First-principles data

TiWPt2Al4 [Pmm2] by HSE03 -> density of states within about 0.4 eV of the Fermi level 0.409 states/eV per atom
Al3 C1 [R-3m], Ge incorporated on the Al sublattice (Ge_Al) (12-fold site), 1 in 21 by HSEsol -> density of states within about 0.4 eV of the Fermi level 0.193 states/eV per atom
Sc7Co2Se2 [Imm2], Bi substituting for Sc (next to 3 Se), 1 in 21 by PBEsol -> density of states within about 0.4 eV of the Fermi level 0.826 states/eV per atom
A15 Ta3Au [Pm-3n], La incorporated on the Ta sublattice (La_Ta), 1 in 24 by r2SCAN -> density of states within about 0.4 eV of the Fermi level 0.961 states/eV per atom
As6 Mn4 S3 [R3m], P incorporated on the As sublattice (P_As) (site 2 of 4), 1 in 12 by SCAN (remark: doubtful: the average over energy may be far from the value at the Fermi level itself, and can even change the other way) -> density of states within about 0.4 eV of the Fermi level 0.162 states/eV per atom
Ba1 Hf3 N4 [P63/mmc] by rev-vdW-DF2 -> density of states within about 0.4 eV of the Fermi level 0.270 states/eV per atom
Mo1 N1 [P63/mmc], neutral Mo-site vacancy (V_Mo) (site 2 of 2), 32-atom cell by MS2 -> density of states within about 0.4 eV of the Fermi level 0.382 states/eV per atom
PtNi3Al4 [I4/mmm], neutral Al-on-Pt antisite, 32-atom cell by LDA -> density of states within about 0.4 eV of the Fermi level 0.362 states/eV per atom